DFT results

r2SCAN (VASP) gives Sb on Si's site at the single Shockley stacking fault (3,1) on (0001) in SiC (P63mc) (4H polytype, Zhdanov numbers counted towards the Si face, charge +1) a Bader charge of Sb at the site nearest the fault plane of 1.7 e, a minimum Sb–C separation for the site nearest the fault plane of 2.059 Å, a distance of the Sb atom from its nominal position when occupying the site nearest the fault plane of 0.00 Å, a Q_Bader(Sb), far from the fault of 1.7 e, a distance from Sb to its nearest C neighbor in the bulk-like region far from the fault of 2.061 Å and an off-center displacement of Sb far from the fault of 0.00 Å.

rev-vdW-DF2 gives Zn in place of one Co atom 4.0 Å below the ferromagnetic Co(0001) surface a vertical offset of Zn above the highest atoms of the clean substrate of -3.93 Å, a Zn offset from the lattice site of 0.03 Å, a distance from the zinc atom to its nearest cobalt neighbor of 2.50 Å, a q_Bader(Zn) of 0.13 e, a change in the slab's magnetic moment of -2.5 μB and a largest host-lattice atomic displacement u_max of 0.06 Å.

ωB97M-V//ωB97X-D3(BJ) predicts that gaseous RhCp(NH3) (name: ammine(cyclopentadienyl)rhodium) has a cation relaxation energy (E_relaxed − E_neutral geometry) of -0.31 eV.

DD-RSH-CAM predicts that Ag on Ga's site in ZnInGaO4 (R3m) has a nearest-neighbour distance dNN of Ag (neighbour: O), charge 0 of 1.94 Å, a silver displacement from the lattice site in the 0 charge state of 0.02 Å, a nearest-neighbour distance dNN of Ag (neighbour: O), charge -1 of 2.08 Å, a silver displacement from the lattice site in the -1 charge state of 0.04 Å, a nearest-neighbour distance dNN of Ag (neighbour: O), charge -2 of 2.23 Å and a silver displacement from the lattice site in the -2 charge state of 0.09 Å.